Computed values

RhPt3Cu (space group P21/m) by r2SCAN meta-GGA → electrons per atom (filled shells, Rh 4d) 8.2, band centre from the Fermi level (filled shells, Rh 4d) -2.81 eV, electrons per atom (filled shells, Pt 5d) 9.0, band centre from the Fermi level (filled shells, Pt 5d) -3.46 eV, electrons per atom (filled shells, Cu 3d) 9.7, band centre from the Fermi level (filled shells, Cu 3d) -2.32 eV